Simulation summary

## dissociation of Mo(C6H6)(CO)3* into Mo(C6H6)(CO)2* and CO* on the Mo(110) surface precovered with CO at 9.1 nm⁻², cell cross-section 1.75 nm^2
rev-vdW-DF2 results
remark: the barrier may be too high, as the path starts above the reactants' lowest state
Mo-O distance in the transition state (breaking bond): 2.54 Å
magnitude of the transition state's imaginary frequency (rigid slab): 111 cm-1
net Bader charge on the adsorbate in the transition state: -1.90 e
zero-point correction to the forward barrier: -0.04 eV

## MoOBr3(a) → MoBr3(a) + O(a) on the Si-terminated (110) face of Mo5Si3
rev-vdW-DF2 results
Mo-O distance in the transition state (breaking bond): 2.30 Å
magnitude of the transition state's imaginary frequency (rigid slab): 156 cm-1
net Bader charge on the adsorbate in the transition state: -1.86 e
zero-point correction to the forward barrier: -0.03 eV